First-principles data

Formula, Symmetry, System, Method, Remark, Result, observed
ScZr6N8, Fm-3m, "neutral interstitial nitrogen, simulation box of 30 atoms", DFT (PBEsol), -, DOS within ~0.4 eV of EF 0.203 states/eV per atom, -
zirconium disulphide, -, "sulfur-site nitrogen in a sheet, substituted fraction x = 1/24", DFT (PBEsol), doubtful, WF 6.71 eV, -
CdGaBiTe, Cm, -, DFT (r2SCAN), -, bulk elastic modulus 41 GPa, -
B19 MoRh, Pmma, "(100)-oriented surface, 13.1 Å slab", DFT (LDA), -, WF 5.03 eV, -
BaI4, P-1, "(100)-oriented surface, 5.7 Å slab", DFT (r2SCAN), -, E_surf 0.13 J/m2, -
β-tellurium(VI) oxide, -, "tellurium-site tin, substituted fraction x = 1/8", SCAN, -, total spin magnetic moment of the cell 2 μ_B; max. atomic spin moment ms 0.180 μ_B, -
ordered GaP0.625As0.375, P3m1, "gallium-site germanium (site 2 of 8), substituted fraction x = 1/24", hybrid DFT (HSE06), doubtful, total spin magnetic moment of the cell 0.500 μ_B; max. atomic spin moment ms 0.059 μ_B, -
Ag5Ga4, I4/mmm, "(110) surface, 7.0 Å film", hybrid DFT (HSE06), doubtful, WF 4.39 eV, -
CaCuSb, P63/mmc, "neutral vacancy on the antimony sublattice, 24 atoms per supercell, pure elements as reference", DFT (LDA), doubtful: it includes the strain energy of another functional's geometry, energy of formation 3.78 eV, -
MgHfZrAg, P4mm, "(110)-oriented surface, 11.1 Å slab", DFT (LDA), -, WF 4.00 eV, -
TiNbPdZn, P4mm, -, DFT (PBEsol), -, enthalpy of formation -0.30 eV/atom, -
Cr3Co, -, "(001) film, about 8 Å thick ({110} on the underlying cubic axes), with Cu for the outermost Co", PBEsol+DMFT, -, maximum dynamically screened moment of a d shell in the paramagnetic state 2.769 μ_B; maximum instantaneous local moment of a d shell 3.282 μ_B, -
CrFe3Sb4, P-3m1, "(10-10) surface, 3.4 Å film", TM, -, calculated band gap 0.00 eV, -
columbium, P63/mmc, "(10-10)-oriented surface, 9.4 Å slab", hybrid DFT (HSE06), doubtful: it includes the strain energy of another functional's geometry, E_surf 2.37 J/m2, "Nb (Im-3m): mean surface energy = 2.1 J/m² (high temperature, printed temperature unit doubtful)"
germanium carbide, P3m1, "germanium-site antimony (site 5 of 5), doped with 20% antimony", DFT (LDA), -, total spin magnetic moment of the cell 0.992 μ_B; max. atomic spin moment ms 0.429 μ_B, -
NaMn3O6, C2/m, -, DFT (r2SCAN), "doubtful: the run may have ended in a false, metastable or unconverged electronic or spin state", max. atomic spin moment ms 2.382 μ_B, -
LuSn2, Cmcm, "(001)-oriented surface, 10.6 Å slab", r2SCAN+SOC, -, WF 4.00 eV, -
Hf3Au4, I4/mmm, -, hybrid DFT (HSE06), -, DOS within ~0.4 eV of EF 0.295 states/eV per atom, -
AuCu5Sn5Bi, P1, "neutral vacancy on the copper sublattice (site 3 of 5), 24 atoms per supercell, pure elements as reference", MACE-MPA-0 (machine-learned potential), -, energy of formation 0.25 eV, -
MoIrAl, -, "thin film exposing the (001) face, ~11 Å slab cut parallel to {10-10} of the hexagonal parent structure, with Ru occupying the outermost Al sites", DFT (r2SCAN), -, DOS within ~0.2 eV of EF 0.756 states/eV per atom; spin polarization near EF -1.47 %; max. atomic spin moment ms 1.617 μ_B, -
ordered NaMo0.5W0.5In2F6, I4/mmm, -, DFT (r2SCAN), "doubtful: the cells may be in different spin or electronic states, so their differences needn't come from the stated change", mean atomic volume 15.9 Å3/atom, -
Ag2HgSiSe4, I-42m, "(100)-oriented surface, 8.8 Å slab", hybrid DFT (HSE06), -, E_surf 0.43 J/m2, -
magnesium orthogermanate, Imma, "germanium-site bismuth, doped with 12.5% bismuth", hybrid DFT (HSE06), -, calculated HOMO-LUMO energy gap ΔEHL 1.034 eV; total spin magnetic moment of the cell 1 μ_B; max. atomic spin moment ms 0.182 μ_B, -
LaIrGe, P63/mmc, "(11-20)-oriented surface, 8.5 Å slab", DFT (PBEsol), -, E_surf 1.32 J/m2, -